Computed values

DFT-HSE06 gives a Ga vacancy with added 2 H near the interface of Al2O3 on As-terminated In0.5Ga0.5As(001) (5.4 Å into the In0.5Ga0.5As from interface 1, the upper As-terminated (001) face of In0.5Ga0.5As against Al2O3) (remark: one site in one model; the defect moves or rebonds away from this site; not checked against measurements) a binding energy (positive if bound) relative to 2 separate atoms of interstitial H 9.1 Å into the In0.5Ga0.5As (Fermi level at the VBM of In0.5Ga0.5As) of 1.25 eV, a binding energy (positive if bound) relative to 2 separate atoms of interstitial H 9.1 Å into the In0.5Ga0.5As (Fermi level at mid-gap of In0.5Ga0.5As) of 2.23 eV and a binding energy (positive if bound) relative to 2 separate atoms of interstitial H 9.1 Å into the In0.5Ga0.5As (Fermi level at the CBM of In0.5Ga0.5As) of 3.27 eV.